HfNb2C2 in Immm by r²SCAN => shear modulus of elasticity 138 GPa, Young's modulus of elasticity 341 GPa
B3AsO6 in Pa-3 by r²SCAN => shear modulus of elasticity 5 GPa, Young's modulus of elasticity 13 GPa
ThScAl in P4mm by r²SCAN => shear modulus of elasticity 30 GPa, Young's modulus of elasticity 79 GPa
Ag2CdGeS4 in Pna2_1 by r²SCAN+rVV10 => shear modulus of elasticity 14 GPa, Young's modulus of elasticity 40 GPa
NiIrGe2 in C2/m by r²SCAN => shear modulus of elasticity 80 GPa, Young's modulus of elasticity 208 GPa
SrCuMgGaSe4 in I-4 by r²SCAN => shear modulus of elasticity 18 GPa, Young's modulus of elasticity 47 GPa
ordered Ba0.5Sr0.5O in R-3m by r²SCAN+rVV10 => shear modulus of elasticity 47 GPa, Young's modulus of elasticity 120 GPa
NiAs-type CuSn in P63/mmc by r²SCAN => shear modulus of elasticity 42 GPa, Young's modulus of elasticity 109 GPa
Cu2WO4 in C2/c by r²SCAN => shear modulus of elasticity 32 GPa, Young's modulus of elasticity 83 GPa
Mn2FeSn3 in Cmmm by r²SCAN => shear modulus of elasticity 49 GPa, Young's modulus of elasticity 121 GPa
In3SbS2 in Pmn2_1 by r²SCAN+rVV10 => shear modulus of elasticity 21 GPa, Young's modulus of elasticity 53 GPa
In2Sn2O7 in Fd-3m by r²SCAN => shear modulus of elasticity 81 GPa, Young's modulus of elasticity 212 GPa
CrPt4Ga2 in P-1 by r²SCAN => shear modulus of elasticity 40 GPa, Young's modulus of elasticity 112 GPa
copper(II) metasilicate in C2/m by r²SCAN+U+rVV10 => shear modulus of elasticity 22 GPa, Young's modulus of elasticity 55 GPa
Hf2Zr6B5AsN4 in P6_3/mmc by r²SCAN => shear modulus of elasticity 155 GPa, Young's modulus of elasticity 377 GPa
BaScZr2N4 in R-3m by r²SCAN => shear modulus of elasticity 126 GPa, Young's modulus of elasticity 306 GPa